| Crystal | Symmetry | Method | Remark | Formation energy per atom [eV per atom] |
|---|---|---|---|---|
| Zn₃SSe₂ | I-4m2 | PBEsol | - | -0.71 |
| La₂CuAl | Pmm2 | HSE06 | doubtful: it includes the strain energy of another functional's geometry | -0.24 |
| CuAgHgSnSe₄ | I-4 | PBEsol | - | -0.23 |
| Sr₄Te₂Br₃Cl | Cm | PET-OMat-S+D3(BJ) (machine-learned potential) | - | -2.20 |